First-principles data

r2SCAN gives HgGa4P4Se in R3m (T/K = 600) a lattice thermal conductivity (a) of 2.8 W/(m K), a lattice thermal conductivity (b) of 2.8 W/(m K) and a lattice thermal conductivity (c) of 0.75 W/(m K).
r2SCAN predicts that SrTi(BO3)2 in R-3 (T/K = 300) has a frequency below which heat is carried in 100 nm grains (50%) of 87 cm-1 and a frequency below which heat is carried in 100 nm grains (90%) of 285 cm-1.
r2SCAN predicts that wurtzite-kesterite Ag2ZnSiS4 has a mean longitudinal polar phonon of 35 meV.
r2SCAN and r2SCAN+rVV10 gives Ba4As2S in I-42d (remark: signs depend on the cell's orientation) an electrons' part of the Pockels coefficient (r63) of -0.87 pm/V and an electrons' part of the Pockels coefficient (r41) of -0.84 pm/V.
r2SCAN+rVV10 gives Sn3Se2S2 in C2/m (T/K = 300) a frequency below which heat is carried (50%) of 36 cm-1 and a frequency below which heat is carried (90%) of 130 cm-1.
HSE06 + SOC gives hole carriers in Pb2WO5 in C2/m a highest power factor over relaxation time (300 K) of 8.8 ×10¹⁰ W/(m K² s), a highest power factor over relaxation time (600 K) of 14 ×10¹⁰ W/(m K² s) and a highest power factor over relaxation time (900 K) of 16 ×10¹⁰ W/(m K² s).
r2SCAN gives BiMgMnO6 in P-1 a vibrational free energy (50 K) of 67 meV/atom, a vibrational free energy (100 K) of 66 meV/atom, a vibrational free energy (200 K) of 57 meV/atom, a vibrational free energy (298 K) of 42 meV/atom, a vibrational free energy (600 K) of -41 meV/atom and a vibrational free energy (1000 K) of -207 meV/atom.
r2SCAN + SOC predicts that hole carriers in CrO3 in Ama2 has a Seebeck coefficient at 300 K (doping 1e+18 per cm³) of 740 μV/K, a Seebeck coefficient at 300 K (doping 1e+19 per cm³) of 541 μV/K, a Seebeck coefficient at 300 K (doping 1e+20 per cm³) of 343 μV/K and a Seebeck coefficient at 300 K (doping 1e+21 per cm³) of 150 μV/K.
r2SCAN predicts that BaNbSbO6 in P-31c has an electron Frohlich coupling of 4.28, an electron polaron binding of 230 meV, a hole Frohlich coupling of 4.27, a hole polaron binding of 252 meV, a hole polaron mass of 4.7 m_e and a mean longitudinal polar phonon of 55 meV.
r2SCAN + SOC gives hole carriers in Er2MgGe2 in P4/mbm (remark: The undoped crystal's own electrons and holes change the coefficient by 10 μV/K or more up to 10²¹ per cm³ at 300 K, up to 10²¹ at 600 K and up to 10²¹ at 900 K, and the second set's often at heavier doping and lower temperature too. Those values hang on the overlap, and on giving electrons and holes the same relaxation time. r2SCAN can close a real gap. In the DFT code and without spin-orbit coupling, HSE06 gives these bands no gap) a Seebeck coefficient at 900 K (doping 1e+18 per cm³) of 6 μV/K, a Seebeck coefficient at 900 K (doping 1e+19 per cm³) of 6 μV/K, a Seebeck coefficient at 900 K (doping 1e+20 per cm³) of 6 μV/K and a Seebeck coefficient at 900 K (doping 1e+21 per cm³) of 6 μV/K.
r2SCAN + SOC gives V2O5 in C2/m a undoped Seebeck coefficient with scattering by density of states (900 K) of -156 μV/K.
r2SCAN + SOC predicts that hole carriers in YTeO3(NO3) in Cmce has a Seebeck coefficient at 600 K (doping 1e+18 per cm³) of 732 μV/K, a Seebeck coefficient at 600 K (doping 1e+19 per cm³) of 534 μV/K, a Seebeck coefficient at 600 K (doping 1e+20 per cm³) of 337 μV/K and a Seebeck coefficient at 600 K (doping 1e+21 per cm³) of 149 μV/K.
r2SCAN predicts that CuAuSe2S2 in P21/m (T/K = 600) has a lattice thermal conductivity of 2.4 W/(m K), an isotopically pure lattice thermal conductivity of 2.4 W/(m K), a lattice thermal conductivity in 100 nm grains of 1.6 W/(m K), a lattice thermal diffusivity of 1.2 mm²/s, an isochoric heat capacity of 1.91 MJ/(m³ K) and a heat capacity weighted anharmonic linewidth percent of frequency of 4.3.
r2SCAN gives K2NiF4-type Ca2SiO4 (T/K = 300) a cubic forces at classical thermal displacements percent of harmonic of 12, a four phonon percent of heat carrying phonons scattering of 7 and a tunnelling percent of conductivity of 3.
r2SCAN + SOC gives electrons in the conduction band of TlAsF6 in R-3 a highest power factor over relaxation time (300 K) of 12 ×10¹⁰ W/(m K² s), a highest power factor over relaxation time (600 K) of 32 ×10¹⁰ W/(m K² s) and a highest power factor over relaxation time (900 K) of 49 ×10¹⁰ W/(m K² s).
r2SCAN gives K2Mo2O7 in P-1 a highest polar longitudinal frequency of 957 cm-1.